tetragonal intermetallic Ti$_3$NiAgAl in I4/mmm, #139 by EAM (force field) → Hill-averaged shear modulus G$_H$ 30.96 GPa, Young's modulus E in the Hill approximation 84.04 GPa, highest Gamma-point phonon wavenumber of the calculated cell 284.9 cm⁻¹, E$_{mix}$ (ref. Ti$_3$Ni$_2$Al and Ti$_3$Ag$_2$Al, both P4/mmm) 49.51 meV per atom, Poisson's ratio from the Hill-averaged bulk and shear moduli 0.357, isotropic aggregate V$_P$ 4.980 km/s
MgHgPb2P4 in I-4 by PBEsol → Hill-averaged shear modulus G$_H$ 23.19 GPa, Young's modulus E in the Hill approximation 61.06 GPa, C11 73.81 GPa, C12 47.02 GPa, C13 45.42 GPa, C33 75.61 GPa
monoclinic SrCa$_2$Cu$_3$O$_6$ (strontium calcium copper oxide) in C2/m, #12 by SevenNet-0 (machine-learned potential) → Hill-averaged shear modulus G$_H$ 58.50 GPa, Young's modulus E in the Hill approximation 149.8 GPa, highest Gamma-point phonon wavenumber of the calculated cell 517.6 cm⁻¹, E$_{mix}$ (ref. SrCuO$_2$ and CaCuO$_2$, both P4/mmm) 8.308 meV per atom, Poisson's ratio from the Hill-averaged bulk and shear moduli 0.280, isotropic aggregate V$_P$ 6.188 km/s
Y5Cu4Ga in P4/mmm by PET-MAD-S 1.6 (machine-learned potential) → Hill-averaged shear modulus G$_H$ 31.74 GPa, Young's modulus E in the Hill approximation 82.42 GPa, C11 109.2 GPa, C12 46.35 GPa, C13 47.92 GPa, C33 109.7 GPa
orthorhombic Mg$_5$BeNiO$_8$ (magnesium beryllium nickel oxide) in Immm, #71 by PBEsol → Hill-averaged shear modulus G$_H$ 100.2 GPa, Young's modulus E in the Hill approximation 246.2 GPa, highest Gamma-point phonon wavenumber of the calculated cell 632.9 cm⁻¹, Poisson's ratio from the Hill-averaged bulk and shear moduli 0.229, isotropic aggregate V$_P$ 8.631 km/s, aggregate shear-wave velocity V$_S$ 5.120 km/s
monoclinic Al$_2$Bi$_3$Cd$_3$GaTe$_3$ in Cm, #8 by PBEsol → Hill-averaged shear modulus G$_H$ 18.20 GPa, Young's modulus E in the Hill approximation 47.63 GPa, highest Gamma-point phonon wavenumber of the calculated cell 290.6 cm⁻¹, E$_{mix}$ (ref. CdAlBiTe and CdGaBiTe, both R3m) 1.121 meV per atom, Poisson's ratio from the Hill-averaged bulk and shear moduli 0.309, isotropic aggregate V$_P$ 3.263 km/s
β-cobalt pyroarsenate in C2/m, #12 by PET-OMat-S (machine-learned potential) (remark: doubtful: the cell is unstable against strain in DFT) → Hill-averaged shear modulus G$_H$ 41.17 GPa, Young's modulus E in the Hill approximation 109.9 GPa, Poisson's ratio from the Hill-averaged bulk and shear moduli 0.335, isotropic aggregate V$_P$ 5.966 km/s, aggregate shear-wave velocity V$_S$ 2.975 km/s, Debye temperature Θ$_D$ from the average sound velocity 430.3 K
orthorhombic AlAs$_4$BiGa$_2$In$_2$ in C222$_1$, #20 by PET-OMat-S (machine-learned potential) → Hill-averaged shear modulus G$_H$ 27.60 GPa, Young's modulus E in the Hill approximation 69.67 GPa, highest Gamma-point phonon wavenumber of the calculated cell 309.5 cm⁻¹, E$_{mix}$ (ref. In$_2$Al$_3$As$_4$Bi and In$_2$Ga$_3$As$_4$Bi, both I-4m2) 7.611 meV per atom, Poisson's ratio from the Hill-averaged bulk and shear moduli 0.262, isotropic aggregate V$_P$ 3.989 km/s